DFT results

* C interstitial near the interface of SiO₂ on the (0001) and (000-1) faces of 4H-SiC, model 3, 1.9 Å from interface 1 into the 4H-SiC, Si-face (0001) 4H-SiC in contact with SiO₂, 1×C + 2×Si bonds for Q = +2, 4×Si bonds for Q = -2: HSE06 (remark: one site in one model; the defect moves or rebonds away from this site; its depth differs with its charge; this method missed its lab check) ε(0/-1) − E_VBM, a-SiO₂ 4.54 eV, E_CBM(a-SiO₂) − ε(0/-1) 2.93 eV, ε(-1/-2) − E_VBM, 4H-SiC 2.97 eV, E_CBM − ε(-1/-2) in 4H-SiC 0.16 eV, ε(-1/-2) − E_VBM, a-SiO₂ 5.44 eV, E_CBM(a-SiO₂) − ε(-1/-2) 2.03 eV